## trigonal Pd2AuAgSn (P3m1), in the Pd2AuInSn lattice
DFT (PBEsol) results
resistivity times mean free path, ρλ (along c): 14.47 10⁻¹⁶ Ω m²

## BeZnS2 (P3m1)
PET-OMAD-S (machine-learned potential) results
elastic constant C44: 40.21 GPa
Poisson's ratio (Hill average): 0.271
longitudinal speed of sound in a polycrystal: 6.501 km/s
transverse speed of sound in a polycrystal: 3.646 km/s
elastic Debye temperature: 472.7 K